DFT results

At the LAK on r2SCAN geometries level, an O atom (bonded to 1 In and 3 Zn; 2.91 Å from the defect) at interstitial H (charge -1; as H on metal; nearest metals Zn at 1.6 Å, Ga at 1.9 Å, Zn at 2.7 Å, Zn at 3.0 Å and Zn at 3.6 Å) in amorphous InGaZnO4 (remark: such values missed their lab check; a learned potential made the glass; usually not the lowest form at this charge) shows a quadrupole coupling C_Q of ¹⁷O of 3.01 MHz.